First-principles data

Crystal	Case	Method	Remark	Segregation energy from substitutional solution in bulk silver (negative when the solute is bound) [eV]
Te at the Σ5 (310)[001] symmetric tilt grain boundary in fcc Ag	substituting for Ag 3.1 Å from the boundary plane, one solute atom per 1.07 nm²	r2SCAN	this method missed its lab check	-0.14